DFT results

| compound | space group | case | theory | result |
|---|---|---|---|---|
| Na3ScBr6 | P-31c | (0001) surface, 19.4 Å film | hybrid DFT (HSE06) | ionization potential (IP) 8.37 eV |
| In2Se5 | P1 | S substituting for Se (site 4 of 5), 1 in 20 | r2SCAN+D3(BJ) | energy of substitution -0.08 eV |
| Sc6Au5Ga | Cmmm, orthorhombic | (010) surface plane, 21.4 Å film | DFT (r2SCAN) | average nearest-neighbor distance 2.840 Å; z_max − z_min of the slab's atomic positions 19.18 Å; closest atom–atom distance 2.762 Å |
| CaPdCuGa2 | I-4m2 | (100) surface, 4.2 Å film | hybrid DFT (HSE06) | E_vac − E_F 3.74 eV |